Relaxed structures from a DFT study of these cases:
- a Si vacancy with added H near the interface of Si2N2O on Si(001)
- a Si vacancy near the interface of Si2N2O on Si(001)

They can include metastable forms and reference structures, such as a clean host or a free molecule. Learned potentials proposed many of the starting structures, and made any amorphous part.

A periodic cell (H9N50O25Si160, charge -3), relaxed in r2SCAN:
244
Lattice="11.5491 0 0 0 11.5491 0 -0.0578 0.2343 28.0609" pbc="T T T"
O 7.355 7.481 0.1
N 11.328 0.233 0.163
N 3.503 3.33 0.346
Si 9.498 3.911 0.728
Si 6.542 11.489 0.678
Si 1.384 0.333 0.892
Si 5.099 3.693 0.927
Si 5.891 7.631 0.87
Si 1.367 7.767 0.913
Si 9.702 0.098 0.986
Si 10.486 7.804 0.997
Si 2.083 4.02 1.14
Si 1.902 9.812 2.035
Si 5.815 1.807 2.108
Si 9.63 5.866 2.08
Si 5.959 9.647 2.095
Si 5.588 5.706 2.184
Si 9.532 2.061 2.252
Si 9.757 9.674 2.25
Si 1.677 2.084 2.411
Si 1.928 5.977 2.363
Si 7.647 5.811 3.442
Si 3.901 9.755 3.378
Si 3.81 1.919 3.491
Si 7.628 1.987 3.591
Si 11.482 5.772 3.595
Si 7.785 9.618 3.566
Si 0.097 9.749 3.613
Si 11.367 2.037 3.744
Si 3.831 5.927 3.693
Si 3.831 0.041 4.891
Si 3.835 3.88 4.878
Si 7.672 3.937 4.899
Si 7.682 7.699 4.907
Si -0.002 7.762 4.911
Si 3.873 7.895 4.921
Si 7.697 11.578 4.913
Si 11.513 0.071 5.02
Si 11.479 3.944 5.052
Si 1.928 0.064 6.305
Si 5.76 0.057 6.267
Si 1.93 3.892 6.282
Si 5.747 3.933 6.259
Si 9.543 3.935 6.341
Si 9.615 7.743 6.273
Si 1.932 7.779 6.279
Si 5.776 7.797 6.305
Si 9.575 11.588 6.34
Si 5.762 2.005 7.622
Si 1.948 5.824 7.626
Si 5.743 5.841 7.646
Si 1.926 1.992 7.661
Si 9.572 1.993 7.671
Si 9.587 5.853 7.677
Si 1.907 9.689 7.667
Si 5.769 9.714 7.671
Si 9.575 9.651 7.669
Si 3.848 2.015 9.012
Si 7.657 2.001 9.034
Si 11.524 1.996 8.996
Si 0.003 5.812 8.978
Si 3.834 5.806 9.034
Si 7.662 5.829 9.031
Si 3.841 9.708 9.035
Si 11.521 9.672 9.012
Si 7.673 9.7 9.054
Si 0.015 7.72 10.344
Si 11.516 11.62 10.346
Si 3.861 0.116 10.385
Si 7.657 0.089 10.405
Si 3.841 3.893 10.442
Si 7.645 3.908 10.43
Si 11.525 3.912 10.382
Si 3.835 7.746 10.353
Si 7.635 7.751 10.378
Si 9.614 7.717 11.65
Si 1.895 0.146 11.685
Si 9.611 0.103 11.731
Si 1.932 7.763 11.727
Si 5.759 0.149 11.798
Si 5.753 3.794 11.841
Si 1.872 3.92 11.779
Si 9.607 3.876 11.77
Si 5.716 7.698 11.755
Si 5.678 9.679 12.999
Si 9.626 9.65 12.955
Si 1.945 9.759 12.979
Si 5.713 5.756 13.141
Si 9.577 5.842 13.072
Si 1.95 5.861 13.135
Si 1.833 2.006 13.164
Si 9.668 1.97 13.21
Si 5.607 1.949 13.335
H 3.183 1.989 13.809
Si 7.661 9.533 14.212
Si 0.014 9.828 14.274
Si 11.506 5.979 14.394
Si 3.79 9.781 14.418
Si 7.699 1.916 14.479
Si 7.668 5.744 14.47
Si 3.842 5.722 14.596
Si 0.003 2.05 14.698
Si 7.651 11.363 15.6
Si 7.596 7.723 15.726
Si 3.783 7.8 15.68
Si 0.001 7.998 15.665
Si 7.787 3.849 15.898
Si 0.059 4.194 15.875
Si 11.489 11.493 15.941
Si 3.873 11.643 15.854
Si 3.711 3.872 16.086
Si 9.564 8.211 16.892
Si 5.796 10.668 16.864
Si 1.885 7.879 17.087
Si 5.646 8.168 17.053
Si 9.385 11.113 17.139
Si 5.81 3.683 17.192
Si 1.936 11.114 17.204
Si 9.739 4.407 17.29
Si 1.895 4.683 17.34
O 9.309 0.998 17.998
N 1.922 9.451 17.99
N 9.116 9.584 18.049
N 1.686 6.348 18.06
N 6.075 2.189 18.258
H 10.076 3.362 18.285
Si 9.77 6.573 18.45
O 5.318 7.27 18.445
O 1.502 3.554 18.531
N 1.947 0.667 18.595
N 6.307 4.691 18.624
Si 6.152 0.486 18.678
N 8.263 7.153 19.092
Si 1.743 2.218 19.39
Si 5.504 5.971 19.407
Si 8.849 1.453 19.466
Si 6.636 3.259 19.477
Si 8.301 8.85 19.457
N 4.861 11.217 19.606
Si 3.32 0.354 19.692
Si 1.107 6.576 19.682
N 11.007 7.049 19.663
Si 1.657 9.471 19.675
N 7.501 0.47 19.861
H 7.918 6.672 19.915
N 3.374 2.056 19.983
N 8.237 3.009 19.959
N 4.11 5.146 20.013
O 6.821 9.378 19.95
O 0.08 9.673 20.044
N 2.096 7.93 20.363
O 10.114 1.171 20.451
N 2.524 10.643 20.61
Si 4.122 3.422 20.658
Si 10.843 8.412 20.714
Si 5.509 10.019 20.73
O 5.715 3.125 20.842
N 1.332 5.336 20.801
O 6.266 6.474 20.835
N 0.809 2.493 20.938
N 9.225 8.798 20.94
Si 2.995 5.482 21.245
N 4.725 8.602 21.443
Si 7.491 0.34 21.57
Si 10.846 2.079 21.578
Si 8.424 3.266 21.661
O 10.035 3.501 21.789
Si 1.339 3.91 21.77
Si 3.071 8.139 21.808
N 3.055 3.886 21.88
N 6.028 11.136 21.987
H 7.688 4.438 22.114
Si 5.907 7.459 22.094
O -0.031 8.208 22.191
Si 2.421 10.784 22.275
N 8.706 10.984 22.339
N 8.028 1.776 22.485
N 3.052 6.591 22.527
Si 8.679 9.3 22.471
N 7.169 8.476 22.753
O 3.608 11.722 22.758
O 1.072 11.422 22.851
N 2.587 9.267 22.994
Si 5.139 0.321 23.214
N 10.747 1.43 23.209
Si 9.129 0.727 23.397
N 5.173 2.032 23.387
H 6.042 2.546 23.359
N 0.805 4.266 23.44
N 5.38 6.393 23.468
H 6.778 8.824 23.63
Si 11.096 8.084 23.744
Si 0.804 1.093 23.881
O 7.947 6.062 23.866
N 10.533 6.505 23.941
N 9.728 9.131 23.916
N 2.198 2.124 23.96
Si 3.774 5.978 23.987
Si 3.874 2.608 24.291
N 3.498 4.317 24.446
Si 11.319 5.108 24.426
Si 6.525 5.974 24.609
Si 2.192 9.369 24.643
Si 1.89 3.677 24.66
Si 9.21 5.947 24.823
N 5.418 11.355 24.816
N 0.875 8.225 24.851
N 8.519 11.576 24.903
N 9.872 4.359 25.019
H 1.774 10.7 24.969
H 5.219 10.412 25.122
O 6.548 4.477 25.232
Si 9.203 10.044 25.275
O 0.559 0.727 25.448
N 3.207 6.787 25.412
O 3.458 9.302 25.737
O 6.438 7.119 25.774
N 0.659 5.548 25.885
Si 1.509 6.992 25.878
N 4.123 2.072 25.962
Si 5.417 0.976 26.066
N 6.861 1.96 26.142
O 8.078 9.2 26.112
O 8.917 6.692 26.24
N 9.79 1.746 26.323
N 1.628 3.249 26.33
O 10.412 10.497 26.278
Si 8.255 0.985 26.366
Si 9.76 3.44 26.447
Si 10.974 0.486 26.541
Si 6.875 3.626 26.6
Si 7.701 7.713 26.605
Si 3.551 7.948 26.65
Si 2.938 2.436 27.136
Si 0.797 4.426 27.26
N 8.369 3.889 27.365
N 1.992 7.68 27.393
O 5.449 11.663 27.458
O 5.779 4.231 27.581
H 10.026 8.186 27.645
N 10.787 3.984 27.696
O 4.721 8.026 27.727
O 2.399 1.015 27.775
N 8.143 0.289 27.997

A periodic cell (H9N50O25Si160, charge -3), relaxed in r2SCAN:
244
Lattice="11.5491 0 0 0 11.5491 0 -0.0578 0.2343 28.0609" pbc="T T T"
O 7.351 7.472 0.102
N 11.324 0.228 0.165
N 3.498 3.324 0.342
Si 9.491 3.907 0.728
Si 6.535 11.484 0.682
Si 1.381 0.327 0.894
Si 5.094 3.688 0.927
Si 5.887 7.623 0.874
Si 1.362 7.76 0.913
Si 9.697 0.095 0.989
Si 10.482 7.799 0.995
Si 2.079 4.015 1.14
Si 1.899 9.805 2.036
Si 5.813 1.804 2.108
Si 9.628 5.862 2.078
Si 5.955 9.643 2.094
Si 5.588 5.697 2.186
Si 9.753 9.67 2.249
Si 9.528 2.06 2.251
Si 1.674 2.08 2.411
Si 1.923 5.972 2.364
Si 7.646 5.811 3.44
Si 3.898 9.754 3.379
Si 3.808 1.918 3.491
Si 7.626 1.988 3.591
Si 11.476 5.774 3.596
Si 7.782 9.62 3.563
Si 0.092 9.748 3.612
Si 11.363 2.038 3.742
Si 3.829 5.926 3.692
Si 3.831 0.041 4.891
Si 3.834 3.881 4.878
Si 7.676 3.938 4.9
Si 7.683 7.702 4.904
Si -0.01 7.766 4.913
Si 3.871 7.895 4.922
Si 7.698 11.579 4.912
Si 11.513 0.072 5.017
Si 11.478 3.946 5.05
Si 1.927 0.068 6.303
Si 5.761 0.058 6.264
Si 1.928 3.894 6.281
Si 5.749 3.936 6.256
Si 9.546 3.937 6.345
Si 1.924 7.785 6.274
Si 5.779 7.799 6.302
Si 9.607 7.753 6.278
Si 9.578 11.593 6.339
Si 5.763 2.006 7.617
Si 1.939 5.832 7.618
Si 5.745 5.843 7.642
Si 1.928 1.994 7.661
Si 9.585 1.993 7.677
Si 9.592 5.861 7.674
Si 1.901 9.693 7.663
Si 5.77 9.716 7.669
Si 9.578 9.662 7.671
Si -0.015 1.996 9.009
Si 3.853 2.018 9.008
Si 7.662 2.005 9.027
Si 0.003 5.811 8.98
Si 3.828 5.812 9.018
Si 7.667 5.837 9.026
Si 3.837 9.711 9.024
Si 11.523 9.69 9.021
Si 7.674 9.718 9.053
Si 0.013 7.726 10.333
Si 3.832 7.75 10.34
Si 3.85 0.112 10.374
Si 7.66 0.106 10.416
Si 0.012 3.912 10.393
Si 3.828 3.907 10.423
Si 7.667 3.913 10.418
Si 7.644 7.764 10.369
Si 0.001 11.629 10.376
Si 9.618 7.727 11.648
Si 9.625 0.117 11.734
Si 1.928 0.203 11.731
Si 5.72 7.724 11.733
Si 1.928 7.77 11.714
Si 5.739 0.16 11.788
Si 1.897 3.84 11.814
Si 5.753 3.814 11.793
Si 9.627 3.869 11.763
Si 5.673 9.693 13.001
Si 9.627 9.661 12.955
Si 1.947 9.771 12.963
Si 1.922 5.843 13.09
Si 5.744 5.773 13.096
Si 9.585 5.84 13.056
Si 9.684 1.976 13.223
Si 2.158 1.992 13.288
Si 5.505 1.99 13.29
Si 7.659 9.544 14.208
Si 0.021 9.839 14.268
Si 7.658 1.914 14.445
Si 11.507 5.981 14.389
Si 3.778 9.781 14.418
Si 3.844 5.81 14.499
Si 7.676 5.756 14.456
Si 0.09 2.032 14.63
H 3.357 2.835 15.63
Si 7.625 11.373 15.598
Si 7.597 7.729 15.72
Si 3.78 7.817 15.694
Si -0.009 8.002 15.65
Si 0.036 4.165 15.838
Si 7.813 3.844 15.863
Si 11.484 11.511 15.931
Si 3.823 11.636 15.859
Si 3.776 4.154 16.195
Si 9.562 8.22 16.889
Si 5.767 10.671 16.858
Si 1.86 7.879 17.081
Si 5.652 8.166 17.054
Si 9.377 11.124 17.126
Si 5.897 3.664 17.215
Si 1.916 11.091 17.201
Si 9.741 4.407 17.283
Si 1.794 4.696 17.363
O 9.3 1.002 18
N 1.895 9.43 17.998
N 9.109 9.591 18.046
N 1.655 6.339 18.061
N 6.085 2.184 18.265
H 10.064 3.361 18.281
Si 9.765 6.579 18.444
O 5.314 7.248 18.438
O 1.492 3.523 18.515
N 1.936 0.649 18.599
N 6.321 4.682 18.634
Si 6.154 0.469 18.679
N 8.257 7.154 19.089
Si 1.731 2.195 19.395
Si 5.509 5.965 19.415
Si 8.848 1.444 19.472
Si 6.639 3.248 19.5
Si 8.296 8.853 19.453
N 4.859 11.212 19.61
Si 3.315 0.339 19.688
Si 1.093 6.574 19.695
N 10.997 7.049 19.667
Si 1.645 9.461 19.681
N 7.496 0.464 19.867
H 7.923 6.676 19.919
N 3.369 2.046 19.973
N 8.239 3 19.972
N 4.109 5.133 20.004
O 6.814 9.373 19.951
O 0.073 9.672 20.059
N 2.089 7.918 20.365
O 10.112 1.159 20.455
N 2.525 10.628 20.611
Si 4.114 3.409 20.656
Si 10.832 8.409 20.721
Si 5.504 10.011 20.734
O 5.707 3.115 20.85
N 1.328 5.321 20.793
O 6.265 6.465 20.84
N 0.804 2.483 20.938
N 9.214 8.794 20.941
Si 2.992 5.472 21.238
N 4.721 8.591 21.441
Si 7.487 0.332 21.577
Si 10.844 2.064 21.584
Si 8.426 3.256 21.675
O 10.038 3.49 21.796
Si 1.334 3.9 21.772
Si 3.067 8.129 21.808
N 3.05 3.876 21.875
N 6.024 11.127 21.991
H 7.69 4.429 22.124
Si 5.902 7.451 22.099
O -0.038 8.199 22.194
Si 2.417 10.773 22.276
N 8.703 10.976 22.343
N 8.025 1.767 22.493
N 3.049 6.578 22.521
Si 8.672 9.292 22.475
N 7.163 8.467 22.758
O 1.068 11.413 22.849
O 3.603 11.713 22.759
N 2.583 9.255 22.994
Si 5.133 0.312 23.219
N 10.744 1.418 23.214
Si 9.125 0.716 23.405
N 5.165 2.025 23.386
H 6.038 2.533 23.38
N 0.8 4.258 23.437
N 5.375 6.385 23.469
H 6.782 8.8 23.644
Si 11.089 8.076 23.749
Si 0.801 1.08 23.885
O 7.942 6.053 23.867
N 10.527 6.496 23.942
N 9.721 9.123 23.919
N 2.192 2.117 23.958
Si 3.768 5.968 23.987
Si 3.867 2.598 24.293
N 3.491 4.307 24.442
Si 11.314 5.099 24.425
Si 6.52 5.965 24.611
Si 2.189 9.358 24.645
Si 1.883 3.67 24.663
Si 9.205 5.938 24.824
N 5.412 11.348 24.819
N 0.87 8.216 24.852
N 8.512 11.566 24.906
N 9.868 4.349 25.016
H 1.774 10.691 24.965
H 5.216 10.403 25.125
O 6.54 4.466 25.229
Si 9.197 10.036 25.28
N 3.203 6.779 25.409
O 0.556 0.713 25.45
O 3.455 9.292 25.737
O 6.434 7.11 25.775
N 0.659 5.536 25.88
Si 1.506 6.982 25.879
N 4.117 2.064 25.962
Si 5.412 0.968 26.07
N 6.855 1.952 26.14
O 8.071 9.19 26.113
O 8.913 6.683 26.241
N 9.785 1.738 26.32
N 1.621 3.238 26.329
O 10.407 10.489 26.279
Si 8.249 0.978 26.37
Si 9.754 3.432 26.447
Si 10.97 0.478 26.545
Si 6.868 3.618 26.601
Si 7.697 7.703 26.608
Si 3.548 7.938 26.652
Si 2.932 2.428 27.138
Si 0.791 4.417 27.262
N 8.363 3.881 27.361
N 1.988 7.67 27.392
O 5.443 11.657 27.46
O 5.773 4.226 27.579
H 10.021 8.184 27.643
N 10.78 3.979 27.693
O 4.718 8.015 27.726
O 2.395 1.006 27.775
N 8.137 0.285 28

A periodic cell (H9N50O25Si160, charge -2, net moment 1 μB), relaxed in r2SCAN:
244
Lattice="11.5491 0 0 0 11.5491 0 -0.0578 0.2343 28.0609" pbc="T T T"
O 7.356 7.477 0.102
N 11.327 0.233 0.167
N 3.503 3.332 0.355
Si 9.496 3.91 0.724
Si 6.536 11.487 0.672
Si 1.383 0.334 0.891
Si 5.101 3.697 0.924
Si 5.891 7.63 0.866
Si 1.369 7.767 0.912
Si 9.701 0.097 0.984
Si 10.482 7.804 0.993
Si 2.077 4.02 1.14
Si 1.901 9.809 2.038
Si 5.816 1.808 2.107
Si 9.626 5.866 2.081
Si 5.961 9.645 2.094
Si 5.584 5.707 2.184
Si 9.759 9.672 2.249
Si 9.528 2.059 2.252
Si 1.674 2.083 2.413
Si 1.927 5.976 2.364
Si 7.644 5.807 3.443
Si 3.9 9.754 3.38
Si 3.809 1.913 3.489
Si 7.626 1.985 3.593
Si 11.48 5.766 3.596
Si 7.785 9.615 3.564
Si 0.096 9.745 3.614
Si 11.363 2.036 3.745
Si 3.829 5.923 3.693
Si 3.836 3.876 4.875
Si 7.671 3.933 4.898
Si 7.68 7.698 4.903
Si -0.006 7.757 4.91
Si 3.871 7.89 4.917
Si 3.832 11.588 4.89
Si 7.698 11.574 4.911
Si 11.513 0.068 5.017
Si 11.478 3.941 5.052
Si 1.928 0.061 6.301
Si 5.76 0.052 6.263
Si 1.93 3.887 6.277
Si 5.746 3.929 6.257
Si 9.542 3.931 6.339
Si 9.607 7.737 6.273
Si 1.93 7.776 6.275
Si 5.774 7.793 6.301
Si 9.576 11.584 6.337
Si 5.764 2 7.619
Si 1.949 5.819 7.621
Si 5.741 5.835 7.645
Si 1.927 1.987 7.658
Si 9.574 1.988 7.667
Si 9.582 5.844 7.68
Si 9.575 9.647 7.667
Si 1.908 9.686 7.663
Si 5.77 9.71 7.668
Si 3.85 2.011 9.005
Si 7.659 1.995 9.029
Si 11.525 1.992 8.991
Si 0.003 5.806 8.97
Si 3.834 5.8 9.03
Si 7.657 5.817 9.036
Si 3.841 9.704 9.031
Si 11.522 9.667 9.006
Si 7.672 9.694 9.051
Si 0.013 7.714 10.334
Si 3.836 7.741 10.346
Si 11.515 11.616 10.338
Si 3.864 0.113 10.38
Si 7.662 0.086 10.399
Si 3.841 3.887 10.438
Si 7.638 3.893 10.433
Si 11.524 3.908 10.374
Si 7.638 7.744 10.373
Si 9.616 7.713 11.645
Si 1.893 0.146 11.676
Si 9.615 0.101 11.727
Si 5.719 7.684 11.745
Si 1.929 7.754 11.715
Si 5.765 0.145 11.79
Si 1.87 3.919 11.77
Si 9.608 3.875 11.763
Si 5.74 3.776 11.853
Si 9.63 9.648 12.949
Si 5.697 9.669 12.977
Si 1.93 9.754 12.959
Si 5.716 5.748 13.14
Si 9.577 5.84 13.067
Si 1.943 5.858 13.129
Si 1.824 2.003 13.152
Si 9.674 1.972 13.2
Si 5.61 1.926 13.355
H 3.167 1.987 13.808
Si 7.668 9.529 14.208
Si 0.013 9.826 14.274
Si 11.503 5.979 14.392
Si 3.793 9.747 14.365
Si 7.71 1.92 14.473
Si 7.67 5.74 14.469
Si 3.838 5.717 14.582
Si 0.002 2.055 14.692
Si 7.675 11.366 15.585
Si 7.607 7.721 15.723
Si 3.782 7.796 15.688
Si -0.001 7.997 15.663
Si 7.794 3.849 15.9
Si 0.059 4.197 15.875
Si 3.872 11.511 15.899
Si 11.477 11.501 15.932
Si 3.719 3.886 16.108
Si 9.568 8.213 16.897
Si 5.856 10.666 16.885
Si 5.655 8.159 17.046
Si 1.876 7.886 17.089
Si 9.388 11.115 17.147
Si 5.823 3.687 17.2
Si 1.889 11.125 17.228
Si 9.742 4.408 17.296
Si 1.886 4.689 17.349
O 9.307 0.999 18.001
N 1.914 9.464 17.989
N 9.115 9.587 18.049
N 1.684 6.357 18.06
N 6.079 2.194 18.262
H 10.08 3.36 18.287
O 5.324 7.275 18.439
O 1.494 3.56 18.534
Si 9.771 6.575 18.456
N 1.94 0.678 18.599
N 6.313 4.696 18.626
Si 6.158 0.498 18.697
N 8.264 7.157 19.091
Si 1.739 2.229 19.401
Si 5.507 5.977 19.41
Si 8.854 1.459 19.472
Si 6.641 3.266 19.484
Si 8.301 8.853 19.463
N 4.86 11.223 19.602
Si 3.32 0.362 19.697
Si 1.107 6.582 19.688
N 11.008 7.054 19.664
Si 1.655 9.477 19.682
N 7.504 0.476 19.868
H 7.917 6.676 19.915
O 6.819 9.385 19.943
N 3.375 2.064 19.978
N 8.242 3.014 19.962
N 4.112 5.152 20.011
O 0.078 9.676 20.042
N 2.098 7.937 20.362
O 10.12 1.175 20.452
N 2.523 10.651 20.61
Si 4.124 3.429 20.659
Si 10.842 8.416 20.718
Si 5.51 10.022 20.732
O 5.716 3.13 20.843
N 1.335 5.34 20.801
O 6.269 6.482 20.834
N 0.81 2.499 20.943
N 9.223 8.802 20.943
Si 2.997 5.488 21.245
N 4.725 8.606 21.44
Si 7.493 0.345 21.577
Si 10.847 2.082 21.584
Si 8.427 3.271 21.667
O 10.039 3.506 21.792
Si 1.341 3.917 21.775
Si 3.072 8.144 21.81
N 3.057 3.891 21.88
N 6.027 11.142 21.985
H 7.69 4.445 22.116
Si 5.907 7.464 22.097
O -0.03 8.213 22.192
Si 2.42 10.791 22.278
N 8.708 10.988 22.343
N 8.03 1.781 22.488
N 3.052 6.596 22.527
Si 8.678 9.303 22.476
N 7.166 8.482 22.754
O 3.608 11.732 22.753
O 1.071 11.427 22.852
N 2.589 9.273 22.995
Si 5.138 0.326 23.215
N 10.748 1.435 23.215
Si 9.13 0.73 23.402
N 5.174 2.038 23.389
H 6.044 2.549 23.371
N 0.807 4.27 23.441
N 5.38 6.395 23.467
H 6.773 8.832 23.629
Si 11.095 8.086 23.746
Si 0.805 1.096 23.886
O 7.947 6.065 23.865
N 10.532 6.507 23.942
N 9.727 9.133 23.919
N 2.199 2.129 23.963
Si 3.774 5.982 23.988
Si 3.875 2.612 24.293
N 3.498 4.321 24.447
Si 11.318 5.11 24.427
Si 6.525 5.976 24.608
Si 2.19 9.373 24.645
Si 1.891 3.682 24.663
Si 9.209 5.95 24.822
N 5.414 11.358 24.815
N 0.875 8.228 24.852
N 8.519 11.577 24.907
N 9.872 4.36 25.019
H 1.772 10.704 24.969
H 5.21 10.415 25.12
O 6.549 4.476 25.229
Si 9.202 10.045 25.279
N 3.206 6.79 25.413
O 0.56 0.73 25.453
O 3.455 9.306 25.74
O 6.436 7.119 25.776
N 0.659 5.549 25.885
Si 1.508 6.994 25.877
N 4.124 2.078 25.966
Si 5.415 0.977 26.066
N 6.859 1.96 26.147
O 8.076 9.201 26.117
O 8.917 6.693 26.241
N 9.787 1.747 26.33
N 1.631 3.252 26.334
O 10.411 10.498 26.282
Si 8.253 0.986 26.369
Si 9.759 3.441 26.447
Si 10.974 0.486 26.543
Si 6.873 3.628 26.599
Si 7.7 7.712 26.604
Si 3.55 7.951 26.649
Si 2.939 2.438 27.14
Si 0.795 4.428 27.259
N 8.367 3.891 27.366
N 1.99 7.681 27.394
O 5.443 11.66 27.456
O 5.779 4.238 27.579
H 10.028 8.18 27.64
N 10.787 3.985 27.697
O 4.718 8.027 27.729
O 2.402 1.017 27.781
N 8.138 0.288 28.003

A periodic cell (H9N50O25Si160, charge -2, net moment 1 μB), relaxed in r2SCAN:
244
Lattice="11.5491 0 0 0 11.5491 0 -0.0578 0.2343 28.0609" pbc="T T T"
O 7.352 7.477 0.104
N 11.323 0.232 0.167
N 3.498 3.33 0.354
Si 9.491 3.909 0.724
Si 6.532 11.486 0.673
Si 1.38 0.333 0.891
Si 5.096 3.696 0.922
Si 5.887 7.629 0.867
Si 1.365 7.766 0.912
Si 9.696 0.096 0.984
Si 10.479 7.803 0.992
Si 2.073 4.019 1.14
Si 1.9 9.808 2.037
Si 5.815 1.809 2.106
Si 9.625 5.865 2.08
Si 5.959 9.645 2.095
Si 5.583 5.704 2.183
Si 9.756 9.671 2.248
Si 9.525 2.058 2.252
Si 1.673 2.082 2.412
Si 1.925 5.975 2.364
Si 7.641 5.806 3.44
Si 3.898 9.754 3.38
Si 3.809 1.913 3.489
Si 7.625 1.984 3.593
Si 11.478 5.767 3.595
Si 7.783 9.614 3.565
Si 0.094 9.745 3.612
Si 11.362 2.036 3.743
Si 3.828 5.923 3.691
Si 3.836 3.877 4.874
Si 7.674 3.934 4.898
Si 7.677 7.695 4.901
Si -0.009 7.759 4.908
Si 3.868 7.89 4.916
Si 3.832 11.589 4.889
Si 7.701 11.574 4.912
Si 11.516 0.068 5.014
Si 11.481 3.941 5.05
Si 1.929 0.064 6.302
Si 5.762 0.052 6.261
Si 1.932 3.886 6.278
Si 5.748 3.931 6.254
Si 9.547 3.931 6.338
Si 9.603 7.739 6.27
Si 1.926 7.777 6.271
Si 5.771 7.794 6.301
Si 9.582 11.585 6.336
Si 5.768 2.001 7.613
Si 1.944 5.822 7.616
Si 5.737 5.835 7.646
Si 1.93 1.988 7.661
Si 9.596 1.989 7.666
Si 9.601 5.846 7.676
Si 9.581 9.648 7.664
Si 1.9 9.685 7.658
Si 5.763 9.712 7.67
Si -0.011 1.99 9.009
Si 3.858 2.011 9.004
Si 7.672 2 9.01
Si 0.014 5.789 8.984
Si 3.824 5.801 9.028
Si 7.67 5.838 9.016
Si 3.829 9.706 9.03
Si 7.674 9.696 9.043
Si 11.521 9.67 9.01
Si 0.017 7.71 10.326
Si 3.824 7.743 10.344
Si 3.819 0.114 10.377
Si 7.693 0.093 10.383
Si 0.041 3.896 10.409
Si 3.812 3.888 10.436
Si 7.701 3.912 10.394
Si 7.645 7.752 10.375
Si 0 11.61 10.351
Si 9.624 7.718 11.644
Si 9.638 0.104 11.723
Si 1.893 0.216 11.741
Si 5.775 3.897 11.75
Si 1.922 7.739 11.718
Si 5.715 7.705 11.734
Si 5.76 11.642 11.722
Si 9.646 3.881 11.76
Si 1.908 3.801 11.872
Si 9.637 9.654 12.948
Si 1.917 9.759 12.93
Si 5.693 9.674 12.992
Si 5.888 1.993 13.127
Si 1.947 5.825 13.117
Si 5.725 5.787 13.146
Si 9.593 5.845 13.065
Si 9.733 1.977 13.195
Si 2.109 1.943 13.368
H 4.679 2.016 13.997
Si 7.673 9.54 14.204
Si 0.019 9.828 14.276
Si 11.517 5.97 14.394
Si 3.765 9.733 14.35
Si 7.801 1.939 14.514
Si 7.684 5.761 14.465
Si 0.071 2.047 14.646
Si 3.835 5.725 14.576
Si 7.655 11.37 15.591
Si 7.603 7.739 15.727
Si 3.775 7.795 15.691
Si -0.007 7.994 15.656
Si 7.799 3.882 15.914
Si 0.057 4.174 15.861
Si 3.786 11.462 15.911
Si 11.452 11.516 15.921
Si 3.73 3.903 16.107
Si 9.567 8.222 16.897
Si 5.823 10.689 16.881
Si 5.644 8.171 17.049
Si 1.861 7.88 17.087
Si 9.377 11.122 17.148
Si 5.823 3.705 17.208
Si 1.832 11.111 17.243
Si 9.755 4.414 17.295
Si 1.873 4.68 17.337
O 9.296 1.007 18.001
N 1.886 9.454 17.995
N 1.676 6.348 18.055
N 9.109 9.593 18.051
N 6.076 2.207 18.264
H 10.068 3.366 18.293
O 5.319 7.282 18.441
O 1.491 3.557 18.53
Si 9.768 6.58 18.452
N 1.922 0.672 18.605
N 6.317 4.707 18.635
Si 6.147 0.509 18.699
N 8.259 7.159 19.088
Si 1.728 2.227 19.401
Si 5.502 5.985 19.414
Si 8.846 1.463 19.474
Si 6.638 3.274 19.49
Si 8.296 8.854 19.463
N 4.851 11.226 19.603
Si 3.308 0.359 19.697
Si 1.102 6.577 19.685
N 11.004 7.055 19.662
Si 1.645 9.47 19.689
N 7.495 0.481 19.867
H 7.912 6.677 19.911
O 6.813 9.388 19.941
N 3.366 2.062 19.972
N 8.237 3.017 19.968
N 4.106 5.153 20.009
O 0.07 9.676 20.056
N 2.093 7.931 20.362
O 10.112 1.175 20.453
N 2.518 10.645 20.611
Si 4.116 3.427 20.655
Si 10.834 8.412 20.722
Si 5.503 10.023 20.732
O 5.707 3.131 20.845
N 1.328 5.337 20.8
O 6.264 6.486 20.837
N 0.802 2.498 20.942
N 9.215 8.797 20.945
Si 2.991 5.486 21.245
N 4.719 8.606 21.441
Si 7.487 0.344 21.578
Si 10.841 2.08 21.586
Si 8.422 3.271 21.673
O 10.034 3.504 21.797
Si 1.334 3.915 21.775
Si 3.067 8.141 21.811
N 3.051 3.888 21.877
N 6.021 11.141 21.985
H 7.683 4.442 22.125
Si 5.901 7.465 22.101
O -0.036 8.204 22.194
Si 2.415 10.787 22.278
N 8.703 10.986 22.341
N 8.025 1.779 22.491
N 3.048 6.593 22.527
Si 8.672 9.302 22.478
N 7.159 8.485 22.758
O 3.603 11.727 22.754
O 1.066 11.426 22.851
N 2.581 9.269 22.995
Si 5.133 0.324 23.215
N 10.742 1.432 23.215
Si 9.125 0.727 23.403
N 5.168 2.035 23.388
H 6.038 2.547 23.371
N 0.801 4.269 23.441
N 5.375 6.396 23.469
H 6.766 8.838 23.631
Si 11.089 8.082 23.748
Si 0.8 1.094 23.886
O 7.942 6.066 23.867
N 10.526 6.504 23.944
N 9.723 9.131 23.919
N 2.194 2.127 23.961
Si 3.769 5.98 23.989
Si 3.869 2.61 24.292
N 3.493 4.318 24.445
Si 11.313 5.107 24.428
Si 6.52 5.976 24.61
Si 2.185 9.369 24.645
Si 1.886 3.68 24.663
Si 9.203 5.947 24.825
N 5.41 11.356 24.816
N 0.87 8.224 24.853
N 8.514 11.574 24.907
N 9.866 4.357 25.019
H 1.766 10.7 24.969
H 5.207 10.412 25.12
O 6.546 4.476 25.229
Si 9.198 10.043 25.28
N 3.201 6.787 25.414
O 0.556 0.728 25.453
O 3.452 9.302 25.738
O 6.431 7.118 25.778
N 0.653 5.546 25.886
Si 1.504 6.991 25.879
N 4.119 2.075 25.964
Si 5.41 0.975 26.066
N 6.854 1.958 26.146
O 8.074 9.198 26.118
O 8.911 6.689 26.244
N 9.783 1.744 26.328
N 1.626 3.25 26.333
O 10.407 10.496 26.282
Si 8.248 0.984 26.369
Si 9.753 3.438 26.447
Si 10.97 0.485 26.543
Si 6.869 3.626 26.598
Si 7.696 7.71 26.607
Si 3.546 7.949 26.65
Si 2.934 2.436 27.139
Si 0.79 4.426 27.26
N 8.362 3.888 27.366
N 1.986 7.679 27.394
O 5.439 11.659 27.456
O 5.773 4.237 27.577
H 10.024 8.18 27.639
N 10.782 3.982 27.697
O 4.714 8.028 27.729
O 2.398 1.015 27.78
N 8.134 0.287 28.002
